First-principles data

Co7B3 (space group P63mc) | r2SCAN meta-GGA | mean Bader basin volume (Co): 9.7 Å³ | mean Bader basin volume (B): 7.3 Å³
Cr5Rh6As (chromium rhodium arsenide) (space group Immm) | r2SCAN meta-GGA | mean Bader basin volume (Cr): 10.4 Å³ | mean Bader basin volume (Rh): 16.5 Å³ | mean Bader basin volume (As): 13.4 Å³
Pt-Ag-Au-Sn compound PtAgAu2Sn6 (space group P2_1/c) | r2SCAN meta-GGA | mean Bader basin volume (Pt): 24.2 Å³ | mean Bader basin volume (Ag): 20.8 Å³ | mean Bader basin volume (Au): 24.8 Å³ | mean Bader basin volume (Sn): 23.5 Å³
Y2Pt4Ga3Si (yttrium platinum gallium silicide) (space group P-4m2) | r2SCAN meta-GGA | mean Bader basin volume (Y): 15.4 Å³ | mean Bader basin volume (Pt): 23.9 Å³ | mean Bader basin volume (Ga): 13.4 Å³ | mean Bader basin volume (Si): 13.0 Å³
Au14SnAs (space group Amm2) | r2SCAN meta-GGA | mean Bader basin volume (Au): 18.1 Å³ | mean Bader basin volume (Sn): 16.8 Å³ | mean Bader basin volume (As): 17.3 Å³
YbCuSb2 (space group P4/nmm) | r2SCAN meta-GGA | mean Bader basin volume (Yb): 16.6 Å³ | mean Bader basin volume (Cu): 15.0 Å³ | mean Bader basin volume (Sb): 29.8 Å³
Sr12Bi4PN3 (space group Im-3m) | r2SCAN+rVV10 | mean Bader basin volume (Sr): 21.2 Å³ | mean Bader basin volume (Bi): 62.7 Å³ | mean Bader basin volume (P): 35.0 Å³ | mean Bader basin volume (N): 21.8 Å³
LaNi2P4 (lanthanum nickel phosphide) (space group I4/mmm) | r2SCAN meta-GGA | mean Bader basin volume (La): 21.6 Å³ | mean Bader basin volume (Ni): 12.8 Å³ | mean Bader basin volume (P): 17.3 Å³
Tl2PbIn2I6 (thallium lead indium iodide) (space group C2/m) | r2SCAN+rVV10 | mean Bader basin volume (Tl): 33.3 Å³ | mean Bader basin volume (Pb): 27.1 Å³ | mean Bader basin volume (In): 32.1 Å³ | mean Bader basin volume (I): 50.8 Å³
Sr-Ir-Zn compound SrIr3Zn2 (space group P6/mmm) | r2SCAN meta-GGA | mean Bader basin volume (Sr): 16.9 Å³ | mean Bader basin volume (Ir): 21.3 Å³ | mean Bader basin volume (Zn): 12.0 Å³
CrZn15 (space group P-6m2) | r2SCAN meta-GGA | mean Bader basin volume (Cr): 12.8 Å³ | mean Bader basin volume (Zn): 14.2 Å³
Y-Cu-Zn compound YCu5Zn7 (space group Imm2) | r2SCAN meta-GGA | mean Bader basin volume (Y): 15.1 Å³ | mean Bader basin volume (Cu): 13.5 Å³ | mean Bader basin volume (Zn): 14.3 Å³
Y-Ti-Ni compound YTiNi (space group P4/nmm) | r2SCAN meta-GGA | mean Bader basin volume (Y): 18.3 Å³ | mean Bader basin volume (Ti): 12.4 Å³ | mean Bader basin volume (Ni): 27.4 Å³
Y-Pd-Bi compound YPd7Bi2 (space group I4/mmm) | r2SCAN meta-GGA | mean Bader basin volume (Y): 13.0 Å³ | mean Bader basin volume (Pd): 19.3 Å³ | mean Bader basin volume (Bi): 22.6 Å³
PdBiSb (palladium bismuth antimonide) (space group P4/nmm) | r2SCAN+rVV10 | mean Bader basin volume (Pd): 20.2 Å³ | mean Bader basin volume (Bi): 28.0 Å³ | mean Bader basin volume (Sb): 26.0 Å³
Pd-Pt-Zn compound PdPtZn3 (space group Cmcm) | r2SCAN meta-GGA | mean Bader basin volume (Pd): 16.5 Å³ | mean Bader basin volume (Pt): 19.6 Å³ | mean Bader basin volume (Zn): 11.3 Å³